Q: What does r2SCAN+rVV10 give for PuAg₂Br₆ (space group P2₁/c, #14)?
A: The formation energy is -1.06 eV per atom.

Q: What does r2SCAN+rVV10 give for potassium vanadium antimonide (space group P6/mmm, #191)?
A: The formation energy is -0.30 eV per atom.

Q: What does r2SCAN+rVV10 give for SrAgNaI₄ (space group Imma, #74)?
A: The formation energy is -1.30 eV per atom.

Q: What does r2SCAN+rVV10 give for C₇H₅NO₅Sr (space group P1̄, #2)?
A: The formation energy is -0.88 eV per atom.